compound & space group & functional & volume per atom [A^3/atom] \\
\hline
Sc4S3 & R-3m & r²SCAN & 19.0 \\